ωB97M-V/SMD//B3LYP-D4 with 12 explicit outer waters and a learned potential's vibrations run on the aqueous conversion of [Hf(C2O4)(OH)3(H2O)]⁻ (octahedral, singlet, ligand bound by 2 carboxyl O) to [Hf(C2O4)(OH)3(H2O)2]⁻ (pentagonal bipyramidal, singlet, ligand bound by 2 carboxyl O), balanced by liquid water; ligand, in any protonation state: oxalate (remark: not checked against measurements; unsure by about 10 kJ/mol) finished: standard Gibbs energy change at 25 °C = 18.0 kJ/mol
ωB97X-D3(BJ) run on gaseous Mg(NHMe)2⁻, doublet, anion of: bis(methylamido)magnesium finished: zero-point energy = 2.845 eV